First-principles data

Rh4Sm3Y (Im-3m, #229) by HSE06 => calculated bandgap energy 0.0 eV
CuMgO4Si (Imma, #74) by MACE-MPA-0 (machine-learned potential) => E_form -2.1 eV/atom
CSc2 (P-3m1, #164), N replacing C (N_C), 1-in-9 replacement by LDA (remark: doubtful: it includes the strain energy of another functional's geometry) => substitution energy E_sub -3.2 eV
Ga2HfMo2, slab cut parallel to the (100) plane, around 10 Å in thickness, indices relative to the ordered structure's axes, outermost Ga exchanged for In by PBEsol => workfunction 4.4 eV
HgGe2S2 (R-3m), Se substituting for S, 1 in 14 by PET-OMat-S+D3(BJ) (machine-learned potential) => substitution energy E_sub 0.2 eV
Ir6MoV (P-6m2, #187) by r²SCAN => DOS within ~0.4 eV of E_F 0.524 states/eV per atom
At7Cd4Cl (P1, #1) by PBEsol => atomic volume 42 Å^3/atom
Y5Sb3 (P63/mcm), As substituting for Sb, 1 in 12 by r²SCAN+SOC => DOS within ~0.4 eV of E_F 0.714 states/eV per atom
In2NbSe6Ta2 (C2, #5), Hf replacing Ta (Hf_Ta), 1-in-6 replacement by r²SCAN (remark: doubtful: the cells may differ in a second way, such as a distortion that only some of them made, so their differences needn't come from the stated change) => substitution energy E_sub -1.1 eV
Ba6F2NO3 (010) surface (C2/m, #12), thickness t = 17.6 Å by r²SCAN => mean nearest-neighbour distance 2.650 Å, slab thickness d between the centres of the outermost atoms 15.73 Å, closest atom–atom distance 2.472 Å
stannite Cu2GeS4Zn, Ru replacing Cu (Ru_Cu), 1-in-8 replacement by PET-OMat-S (machine-learned potential) => substitution energy E_sub 2.2 eV
MoNbS8W2 (P1, #1), Cr replacing W (Cr_W) (site 1 of 2), 1-in-6 replacement by PBEsol (remark: doubtful: it includes the strain energy of another functional's geometry) => substitution energy E_sub 0.6 eV
BaAsF (C2/m), (010) surface, 8.9 Å film by vdW-DF3-opt1 (remark: doubtful: it includes the strain energy of another functional's geometry) => surface formation energy 0.5 J/m2
Ba5O15Ta4 (P-3m1, #164), Hf replacing Ba (Hf_Ba) (site 1 of 3), 1-in-5 replacement by r²SCAN+rVV10 (remark: doubtful: it includes the strain energy of another functional's geometry) => substitution energy E_sub 4.4 eV
BaBr2MgS2Sr (Cmcm, #63) by HSE06 => crystal density 3.974 g/cm³, mean nearest-neighbour distance 2.797 Å, a 6.969 Å, b lattice parameter 16.25 Å, unit-cell parameter c 6.981 Å, avg. distance from Ba to its 14 NNs 3.595 Å
CaGePRh2 (I4mm, #107) by r²SCAN => DOS within ~0.4 eV of E_F 0.471 states/eV per atom